Computed values

Calculations on interstitial O in Ti2CN [I41/amd] (O takes a site of N and pushes that atom out, under 1 bar of O2, if no compound forms) with r2SCAN+rVV10 on rescaled r2SCAN geometries (remark: not checked against measurements; the lowest interstitial has a host atom off its site, which may take a high barrier to reach; in the undisturbed crystal it would dissolve less, bind to vacancies much more strongly and perhaps move faster) yield a log10 of the oxygen solubility (atoms per host atom) at 100 °C of -13.5, a log10 of the oxygen solubility (atoms per host atom) at 400 °C of -9.4 and a log10 of the oxygen solubility (atoms per host atom) at 800 °C of -7.4.